formula & symmetry & system & method & remark & result \\
\hline
Sc2MoO6 & P42/mnm & neutral Sc on the Mo site (ScMo), supercell size: 36 atoms & DFT-PBEsol & doubtful: the moment doesn't fit the electron count, so bands are partly filled on this k-mesh & net spin moment of the cell 2.184 μB; largest spin moment on one atom 0.287 μB \\
NaNpCO5 & Pmn21 & neutral vacant O site (VO) (site 3 of 4), supercell size: 32 atoms & MS1 & - & net spin moment of the cell 10 μB; largest spin moment on one atom 3.514 μB \\
WGa4 & Im-3m & neutral W on the Ga site (WGa), supercell size: 25 atoms & TM & - & net spin moment of the cell 2.973 μB; largest spin moment on one atom 1.617 μB \\
Hf2Zr3CrN6 & P-3m1 & Mo substituting for Hf, 1 in 6 & DFT-HSE06 & doubtful & net spin moment of the cell 8.447 μB \\
rhombohedral beta-CuCNS & - & Mo substitutional on Cu (MoCu), 1 out of 8 & DFT-HSE06 & - & net spin moment of the cell 1 μB; largest spin moment on one atom 0.420 μB \\
Mg2MnSe3 & Cm & neutral Mg vacancy, 30-atom cell & DFT-r2SCAN & not the ground state & net spin moment of the cell 23 μB; largest spin moment on one atom 4.324 μB \\
Cs2MoF5 & P4/mmm & neutral Cs interstitial (Cs_i), supercell size: 32 atoms & DFT-r2SCAN & doubtful & net spin moment of the cell 0.095 μB; largest spin moment on one atom 2.383 μB \\
VS2N3Br2 & P-1 & neutral vacant Br site (Va_Br) (1-fold site), supercell size: 32 atoms & TASK & - & net spin moment of the cell 1 μB; largest spin moment on one atom 1.376 μB \\
ordered Mg0.5Zn0.5S & P-4m2 & Sb substitutional on Zn (SbZn), 1 out of 8 & AM05 & - & net spin moment of the cell 0.998 μB; largest spin moment on one atom 0.231 μB \\
GaSe2 & - & I substitutional on Se (ISe) (2-fold site) in a sheet, 1 out of 48 & vdW-DF2 & - & net spin moment of the cell 1 μB; largest spin moment on one atom 0.182 μB \\
CsMnBiCl6 & P312 & neutral Cl interstitial (Cl_i), supercell size: 27 atoms & DFT-PBEsol & - & net spin moment of the cell 14 μB; largest spin moment on one atom 4.408 μB \\
Cu2MnSbS4 & I-42m & neutral Mn vacancy, 32-atom cell & HISS & - & net spin moment of the cell 13 μB; largest spin moment on one atom 4.487 μB \\